With PBEsol, we obtain for a neutral S-site vacancy (next to 6 Pb) in Pb2 S3 Sn1 (P-3m1, trigonal) (supercell size: 24 atoms, reference: pure elements) an E_form of 2.02 eV.